Calculated properties

compound; case; functional; remark; result
hexagonal wurtzite Al₀.₈₆B₀.₁₄N(0001) slab between the Si-terminated (111) surfaces of two NiSi₂ electrodes shorted together; 8 cation planes thick, ordered alloy with zigzag chains of the rarer cation, fluorite-type NiSi2 strained to fit the film, abrupt single-domain model, at the interface that the polarization points away from; r2SCAN+rVV10; "not checked against measurements; the electrode is strained by up to 5.8%; an electrode reconstructed"; "out-of-plane separation Δz between the film's outermost cations and the electrode's terminating plane 2.31 Å; buckling of the first electrode layer 0.68 Å; Bader charge summed over the near half of the electrode, per interface area 6.16 e/nm²; ⟨q_Bader⟩ of the film's outermost N atoms -2.33 e; signed distance from the film's outermost cation plane to its outermost nitrogen atom (outward positive) 0.67 Å"
ferroelectric Pca2_1 ZrO₂(001) film sandwiched between Ti-terminated TiN(111) electrodes under short-circuit conditions; 8 cation planes thick, rock-salt TiN strained to fit the film, abrupt single-domain model, polarization counted from cubic fluorite, with 1/2 H added for each outermost cation at its top interface, polarized toward the top interface, at the interface that the polarization points toward; r2SCAN+rVV10; "not checked against measurements; the film reconstructed here"; "out-of-plane separation Δz between the film's outermost cations and the electrode's terminating plane 2.63 Å; buckling of the first electrode layer 0.34 Å; Bader charge summed over the near half of the electrode, per interface area 7.61 e/nm²; ⟨q_Bader⟩ of the film's outermost H atoms -0.78 e; ⟨q_Bader⟩ of the film's outermost O atoms -1.42 e; signed distance from the film's outermost cation plane to its outermost hydrogen atom (outward positive) 1.71 Å"
short-circuited capacitor of tetragonal P4mm BaTiO₃ (001) between a SrO-terminated SrRuO₃(001) bottom electrode and an Al(001) top electrode; 17 cation planes thick, ending in TiO2, cubic perovskite SrRuO3 and fcc Al strained to fit the film, abrupt single-domain model, polarized away from the top interface, reached by spontaneous reversal from the opposite polarity, at the interface that the polarization points toward; r2SCAN+rVV10; "not checked against measurements; an electrode reconstructed"; "out-of-plane separation Δz between the film's outermost cations and the electrode's terminating plane 1.88 Å; buckling of the first electrode layer 0.14 Å; Bader charge summed over the near half of the electrode, per interface area 0.28 e/nm²; ⟨q_Bader⟩ of the film's outermost O atoms -1.32 e; signed distance from the film's outermost cation plane to its outermost oxygen atom (outward positive) -0.11 Å"
wurtzite Al₀.₆₇Sc₀.₃₃N(0001) capacitor with short-circuited Mo(110) electrodes; 8 cation planes thick, ordered alloy with zigzag chains of the rarer cation, bcc Mo strained to fit the film, abrupt single-domain model, with Al in place of the metal of the electrode's first plane at its top interface, polarized toward the top interface, at the interface that the polarization points toward; r2SCAN+rVV10; "not checked against measurements; an electrode reconstructed"; "out-of-plane separation Δz between the film's outermost cations and the electrode's terminating plane 2.72 Å; buckling of the first electrode layer 0.12 Å; Bader charge summed over the near half of the electrode, per interface area -3.15 e/nm²; ⟨q_Bader⟩ of the film's outermost N atoms -2.23 e; signed distance from the film's outermost cation plane to its outermost nitrogen atom (outward positive) -0.54 Å"